Calculated properties

Formula & Symmetry & Case & Method & Remark & Axial ¹⁸¹Ta hyperfine coupling b (A∥ = a + 2b) [MHz] \\
\hline
monoclinic HfO2 & P21/c & Sr on Hf's site next to Ta on Hf's site, charge 0, spin 1/2, about C1 symmetry, nucleus: Ta with 7 O at 1.86 to 2.23 Å, part of the defect, 3.87 Å from the atom with the most spin & DD-PBE0 on HSE06 geometries & transition-metal guests' couplings missed their lab check; the isotropic part lacks core polarization & 0.11 \\